{"compound": "C₁₂H₁₄AgN₃O₃S", "space_group": "Pc", "method": "r²SCAN + SOC", "hole-band spin splitting [meV]": 7, "valence-band linear Rashba/Dresselhaus spin-splitting coefficient [eV Å]": 0.05, "spin splitting of the conduction band [meV]": 0.00}
{"compound": "KPN₂", "space_group": "I4̄2d", "method": "r²SCAN + SOC", "hole-band spin splitting [meV]": 0.00, "spin splitting of the conduction band [meV]": 0.00, "conduction band spin splitting parameter αc [eV Å]": 0.06}
{"compound": "PtAg₂F₆", "space_group": "R3̄", "method": "r²SCAN + SOC", "hole-band spin splitting [meV]": 0.00, "valence-band linear Rashba/Dresselhaus spin-splitting coefficient [eV Å]": 0.00, "spin splitting of the conduction band [meV]": 0.00, "conduction band spin splitting parameter αc [eV Å]": 0.00}
{"compound": "RbS₂", "space_group": "I4̄2d", "method": "r²SCAN + SOC", "hole-band spin splitting [meV]": 0.00, "spin splitting of the conduction band [meV]": 0.00}
{"compound": "InTlK₂Br₆", "space_group": "R3", "method": "r²SCAN + SOC", "hole-band spin splitting [meV]": 0.00, "valence-band linear Rashba/Dresselhaus spin-splitting coefficient [eV Å]": 0.09, "spin splitting of the conduction band [meV]": 0.00, "conduction band spin splitting parameter αc [eV Å]": 0.09}
{"compound": "BaZnSi3O8", "space_group": "P-1", "method": "r²SCAN + SOC", "hole-band spin splitting [meV]": 0.00, "valence-band linear Rashba/Dresselhaus spin-splitting coefficient [eV Å]": 0.00, "spin splitting of the conduction band [meV]": 0.00, "conduction band spin splitting parameter αc [eV Å]": 0.00}
{"compound": "Rh₂ScLi₃O₆", "space_group": "C2/m", "method": "r²SCAN + SOC", "hole-band spin splitting [meV]": 0.00, "valence-band linear Rashba/Dresselhaus spin-splitting coefficient [eV Å]": 0.00, "spin splitting of the conduction band [meV]": 0.00, "conduction band spin splitting parameter αc [eV Å]": 0.00}
{"compound": "BaHfP₂O₈", "space_group": "P3̄", "method": "r²SCAN + SOC", "hole-band spin splitting [meV]": 0.00, "valence-band linear Rashba/Dresselhaus spin-splitting coefficient [eV Å]": 0.00, "ΔSO (conduction band) [eV]": 0.31, "spin splitting of the conduction band [meV]": 0.00, "conduction band spin splitting parameter αc [eV Å]": 0.00}
{"compound": "C₈H₂O₄Cl₄", "space_group": "P2₁/c", "method": "r²SCAN + SOC", "hole-band spin splitting [meV]": 0.00, "valence-band linear Rashba/Dresselhaus spin-splitting coefficient [eV Å]": 0.00, "spin splitting of the conduction band [meV]": 0.00, "conduction band spin splitting parameter αc [eV Å]": 0.00}
{"compound": "TlAuTc2O8", "space_group": "C2/m", "method": "r²SCAN + SOC", "hole-band spin splitting [meV]": 0.00, "valence-band linear Rashba/Dresselhaus spin-splitting coefficient [eV Å]": 0.00, "spin splitting of the conduction band [meV]": 0.00, "conduction band spin splitting parameter αc [eV Å]": 0.00}
{"compound": "Nb₃Tl₂Br₉", "space_group": "C2/m", "method": "r²SCAN + SOC", "hole-band spin splitting [meV]": 0.00, "valence-band linear Rashba/Dresselhaus spin-splitting coefficient [eV Å]": 0.00, "spin splitting of the conduction band [meV]": 0.00, "conduction band spin splitting parameter αc [eV Å]": 0.00}
{"compound": "AcIClF", "space_group": "R3m", "method": "r²SCAN + SOC", "hole-band spin splitting [meV]": 0.00, "spin splitting of the conduction band [meV]": 0.00}
{"compound": "Lu5Y11O24", "space_group": "P1", "method": "r²SCAN + SOC", "hole-band spin splitting [meV]": 43, "valence-band linear Rashba/Dresselhaus spin-splitting coefficient [eV Å]": 0.16, "spin splitting of the conduction band [meV]": 0.00}
{"compound": "RbNaSe", "space_group": "P4/nmm", "method": "r²SCAN + SOC", "hole-band spin splitting [meV]": 0.00, "valence-band linear Rashba/Dresselhaus spin-splitting coefficient [eV Å]": 0.00, "spin splitting of the conduction band [meV]": 0.00, "conduction band spin splitting parameter αc [eV Å]": 0.00}
{"compound": "Sn₂HfF₈", "space_group": "C2/m", "method": "r²SCAN + SOC", "hole-band spin splitting [meV]": 0.00, "valence-band linear Rashba/Dresselhaus spin-splitting coefficient [eV Å]": 0.00, "spin splitting of the conduction band [meV]": 0.00, "conduction band spin splitting parameter αc [eV Å]": 0.00}
{"compound": "InNa₂BS₄", "space_group": "I4̄", "method": "r²SCAN + SOC", "hole-band spin splitting [meV]": 0.00, "spin splitting of the conduction band [meV]": 0.00}
{"compound": "PdK₆As₂", "space_group": "R3̄m", "method": "r²SCAN + SOC", "hole-band spin splitting [meV]": 0.00, "valence-band linear Rashba/Dresselhaus spin-splitting coefficient [eV Å]": 0.00, "spin splitting of the conduction band [meV]": 0.00, "conduction band spin splitting parameter αc [eV Å]": 0.00}
{"compound": "ordered Rb₂.₅Na₀.₅As", "space_group": "P6₃/mmc", "method": "r²SCAN + SOC", "hole-band spin splitting [meV]": 0.00, "valence-band linear Rashba/Dresselhaus spin-splitting coefficient [eV Å]": 0.00, "spin splitting of the conduction band [meV]": 0.00, "conduction band spin splitting parameter αc [eV Å]": 0.00}
{"compound": "Au₂Na₃KP₂", "space_group": "Pm", "method": "r²SCAN + SOC", "hole-band spin splitting [meV]": 0.00, "spin splitting of the conduction band [meV]": 17, "conduction band spin splitting parameter αc [eV Å]": 0.77}
{"compound": "ordered Zr₀.₇₅Ti₀.₂₅O₂", "space_group": "I4̄2m", "method": "r²SCAN + SOC", "hole-band spin splitting [meV]": 0.00, "spin splitting of the conduction band [meV]": 0.00}
{"compound": "C₁₆H₁₆N₆O₈", "space_group": "C2", "method": "r²SCAN + SOC", "hole-band spin splitting [meV]": 0.00, "spin splitting of the conduction band [meV]": 0.00}
{"compound": "Ag2VO2(AsO4)", "space_group": "P-1", "method": "r²SCAN + SOC", "hole-band spin splitting [meV]": 0.00, "valence-band linear Rashba/Dresselhaus spin-splitting coefficient [eV Å]": 0.00, "spin splitting of the conduction band [meV]": 0.00, "conduction band spin splitting parameter αc [eV Å]": 0.00}
{"compound": "C₁₂H₁₀N₂O₃", "space_group": "P1̄", "method": "r²SCAN + SOC", "hole-band spin splitting [meV]": 0.00, "valence-band linear Rashba/Dresselhaus spin-splitting coefficient [eV Å]": 0.00, "spin splitting of the conduction band [meV]": 0.00, "conduction band spin splitting parameter αc [eV Å]": 0.00}
{"compound": "WSb₂O₆", "space_group": "P1̄", "method": "r²SCAN + SOC", "hole-band spin splitting [meV]": 0.00, "valence-band linear Rashba/Dresselhaus spin-splitting coefficient [eV Å]": 0.00, "spin splitting of the conduction band [meV]": 0.00, "conduction band spin splitting parameter αc [eV Å]": 0.00}
{"compound": "TiRb₂Se₃", "space_group": "Cmcm", "method": "r²SCAN + SOC", "hole-band spin splitting [meV]": 0.00, "valence-band linear Rashba/Dresselhaus spin-splitting coefficient [eV Å]": 0.00, "spin splitting of the conduction band [meV]": 0.00, "conduction band spin splitting parameter αc [eV Å]": 0.00}
{"compound": "C24H20N4O4", "space_group": "P-1", "method": "r²SCAN + SOC", "hole-band spin splitting [meV]": 0.00, "valence-band linear Rashba/Dresselhaus spin-splitting coefficient [eV Å]": 0.00, "spin splitting of the conduction band [meV]": 0.00, "conduction band spin splitting parameter αc [eV Å]": 0.00}
{"compound": "Na₂SO₄·8H₂O", "space_group": "P1̄", "method": "r²SCAN + SOC", "hole-band spin splitting [meV]": 0.00, "valence-band linear Rashba/Dresselhaus spin-splitting coefficient [eV Å]": 0.00, "spin splitting of the conduction band [meV]": 0.00, "conduction band spin splitting parameter αc [eV Å]": 0.00}
{"compound": "Zn₃Cs₂SiAs₄", "space_group": "C222", "method": "r²SCAN + SOC", "hole-band spin splitting [meV]": 0.00, "valence-band linear Rashba/Dresselhaus spin-splitting coefficient [eV Å]": 0.08, "spin splitting of the conduction band [meV]": 0.00, "conduction band spin splitting parameter αc [eV Å]": 0.06}
{"compound": "Cs5(AsO4)F2", "space_group": "Amm2", "method": "r²SCAN + SOC", "hole-band spin splitting [meV]": 1, "spin splitting of the conduction band [meV]": 0.00}
{"compound": "C20H18CdN8O10", "space_group": "P-1", "method": "r²SCAN + SOC", "hole-band spin splitting [meV]": 0.00, "valence-band linear Rashba/Dresselhaus spin-splitting coefficient [eV Å]": 0.00, "spin splitting of the conduction band [meV]": 0.00, "conduction band spin splitting parameter αc [eV Å]": 0.00}
{"compound": "K₃IO₅", "space_group": "P4/nmm", "method": "r²SCAN + SOC", "hole-band spin splitting [meV]": 0.00, "valence-band linear Rashba/Dresselhaus spin-splitting coefficient [eV Å]": 0.00, "spin splitting of the conduction band [meV]": 0.00, "conduction band spin splitting parameter αc [eV Å]": 0.00}
{"compound": "C₉H₁₄Cl₃HgN", "space_group": "Ama2", "method": "r²SCAN + SOC", "hole-band spin splitting [meV]": 16, "valence-band linear Rashba/Dresselhaus spin-splitting coefficient [eV Å]": 0.22, "spin splitting of the conduction band [meV]": 0.00}